{"formula": "RhMn3Te8", "sg": "R-3m, no. 166", "case": "isolated sheet, number of layers: 1", "xc": "HSE06", "calculated bandgap [eV]": 0.00}
{"formula": "V3RuTe6", "sg": "R-3, no. 148", "xc": "HSE06", "remark": "not the ground state", "calculated bandgap [eV]": 0.00}
{"formula": "Ti2V3Si4", "sg": "P21/c", "xc": "PBEsol", "calculated bandgap [eV]": 0.00}
{"formula": "ordered Hg0.6Zn0.4Te", "sg": "C2, no. 5", "case": "(100) slab, 5.0 Å thick", "xc": "r2SCAN", "calculated bandgap [eV]": 1.92}
{"formula": "BaSn2Te3", "sg": "Pmc21, no. 26", "case": "(110) slab, 4.1 Å thick", "xc": "HSE06", "calculated bandgap [eV]": 1.78}
{"formula": "Sr2Ca2Bi2S", "sg": "I4/mmm, no. 139", "case": "(100) slab, 7.8 Å thick", "xc": "HSE06", "calculated bandgap [eV]": 0.00}
{"formula": "Ca2GeP2", "sg": "Cmc21", "case": "(100) surface, 3.8 Å film", "xc": "HSE06", "calculated bandgap [eV]": 1.45}
{"formula": "Rb2PdSSe", "sg": "Cm", "xc": "HSE06", "calculated bandgap [eV]": 2.08}
{"formula": "BaCu4P2", "sg": "C2/m, no. 12", "case": "(110) slab, 3.8 Å thick", "xc": "HSE06", "calculated bandgap [eV]": 0.00}
{"formula": "Nb5VW4", "sg": "P4/mmm", "case": "(101) surface, 6.3 Å film", "xc": "HSE06", "calculated bandgap [eV]": 0.00}
{"formula": "Sr5Ca2", "sg": "C2/m, no. 12", "case": "(010) slab, 8.7 Å thick", "xc": "r2SCAN", "calculated bandgap [eV]": 0.00}
{"formula": "Y3CoTe", "sg": "P21/m", "case": "(010) surface, 7.8 Å film", "xc": "vdW-DF-cx", "calculated bandgap [eV]": 0.00}
{"formula": "Rb3CrF6", "sg": "Fm-3m, no. 225", "xc": "HSE06", "calculated bandgap [eV]": 6.00}
{"formula": "Ag8As", "sg": "I4/mmm, no. 139", "case": "(100) slab, 13.0 Å thick", "xc": "HSE06", "calculated bandgap [eV]": 0.00}
{"formula": "Tl5Br4I", "sg": "I4/mmm", "xc": "HSE06", "calculated bandgap [eV]": 2.46}
{"formula": "MgCdZn4S6", "sg": "Cm, no. 8", "xc": "HSE06", "calculated bandgap [eV]": 3.23}
{"formula": "MoCo3", "sg": "Pmmn, no. 59", "case": "(100) slab, 8.0 Å thick", "xc": "optB88-vdW", "calculated bandgap [eV]": 0.00}
{"formula": "TiMo2S3Se3", "sg": "Cm, no. 8", "case": "isolated sheet, 2-layer stack", "xc": "HSE06+D3", "calculated bandgap [eV]": 0.75}
{"formula": "ScIn2N3", "sg": "P-3m1, no. 164", "case": "(10-10) slab, 11.3 Å thick", "xc": "HSE06", "calculated bandgap [eV]": 0.00}
{"formula": "MoRu3Si2", "sg": "P4/mmm, no. 123", "xc": "MS1", "calculated bandgap [eV]": 0.00}
{"formula": "Ba5Mg", "sg": "C2/m, no. 12", "xc": "PBEsol", "calculated bandgap [eV]": 0.00}
{"formula": "brucite-type H2CoO2", "case": "isolated sheet, 3-layer stack", "xc": "r2SCAN", "calculated bandgap [eV]": 0.00}
{"formula": "Hf2GaN", "sg": "P63/mmc, no. 194", "case": "(10-10) slab, 13.8 Å thick", "xc": "HSE06", "calculated bandgap [eV]": 0.00}
{"formula": "NiAu5In4", "sg": "C2/m", "xc": "HSE06", "calculated bandgap [eV]": 0.00}
{"formula": "Ti5Te4", "sg": "I4/m", "case": "(110) surface, 14.3 Å film", "xc": "HISS", "calculated bandgap [eV]": 0.00}
{"formula": "Ba2HfSe4", "sg": "I4/mmm, no. 139", "case": "(100) slab, 7.7 Å thick", "xc": "HISS", "calculated bandgap [eV]": 1.88}
{"formula": "Ta2NbW3", "sg": "Cmmm, no. 65", "case": "(010) slab, 20.4 Å thick", "xc": "PBEsol", "calculated bandgap [eV]": 0.00}
{"formula": "CaInO2Cl", "sg": "C2/m, no. 12", "xc": "HISS", "calculated bandgap [eV]": 5.17}
{"formula": "Cd3Zn2Se3TeS", "sg": "Cm", "xc": "HSE06", "calculated bandgap [eV]": 1.31}
{"formula": "Sn3Sb6Te7Se5", "sg": "P1, no. 1", "xc": "GLLB-SC", "calculated bandgap [eV]": 0.51}
{"formula": "MoCoSi", "sg": "F-43m, no. 216", "case": "(110) slab, 7.8 Å thick", "xc": "PBEsol", "remark": "doubtful: the gap is so narrow that the bands may be crossed or inverted", "calculated bandgap [eV]": 0.05}
{"formula": "CaPtAuAl2", "sg": "P4/nmm", "case": "(100) surface, 4.3 Å film", "xc": "HSE06", "calculated bandgap [eV]": 0.00}